Computed values

| Compound | Case | Theory | Remark | Result |
|---|---|---|---|---|
| a-Al2O3 with OH coverage of 7.2 nm⁻² | surface Al atom (bonded to 5 O, and to O of the adsorbate; 1.9 Å below the adsorbate-free surface's top heavy atom) beside intact adsorbed benzaldehyde, adsorbed at a surface density of 0.90 × 10¹⁴ per cm² | r2SCAN on r2SCAN+rVV10 geometries | one small patch, and a learned potential made the glass; the surface is metastable, as it has a lower form | Bader effective charge of aluminum in the ground state 2.52 e; final-state Bader charge of Al, including the core-hole charge 2.97 e |
| wurtzite aluminum nitride | B atom occupying an Al lattice site neighboring the N vacancy, charge +1, atom: Al with 3 N at 1.88 to 1.90 Å, 1.9 Å from the defect | DFT-r2SCAN | the vacancy's electrons may be shared out unevenly | ground-state partial charge on aluminum from Bader analysis 1.82 e; defect-induced change in the Bader charge on aluminum -0.58 e |